Calculated properties

Q: What does HSEsol give for ordered Si0.5Ge0.5(001) surface [Pnma] (6.8 Å film, hydrogen-capped)?
A: The E_vac − E_VBM is 4.98 eV.

Task: estimate the PBE result for FeNi(11-20) surface [P-6m2] (8.6 Å film).
Answer: net spin moment 1.72 μB per atom

Q: What does WC give for substitutional Cd on the In site (Cd(In)) (site 2 of 2) in In2Cu3Ag3 [Pmm2] (12.5% Cd)?
A: The density of electronic states g(E) within roughly 0.4 eV on either side of the Fermi level is 0.255 states/eV per atom.

Task: estimate the PBEsol result for RuNiSi2 [P4/mmm].
Answer: density of electronic states g(E) within roughly 0.2 eV on either side of the Fermi level 0.341 states/eV per atom and average electron speed at the Fermi level 4.779 10⁵ m/s

Task: estimate the r2SCAN result for B2 W0.5Mo0.5(110) surface (17.8 Å film).
Answer: work function φ 4.63 eV

Task: estimate the PBE result for CoPtSi2 [Pmn21].
Answer: density of electronic states g(E) within roughly 0.4 eV on either side of the Fermi level 0.262 states/eV per atom

Task: estimate the PBE result for ordered In0.5Al0.5N(11-20) surface [P3m1] (9.9 Å film).
Answer: E_vac − E_CBM 4.23 eV

Task: estimate the PBEsol result for a slab cut parallel to the (010) plane of Pt3Sc2Si2 (about 13 Å thick, with La for the outermost Sc).
Answer: density of electronic states g(E) within roughly 0.2 eV on either side of the Fermi level 0.386 states/eV per atom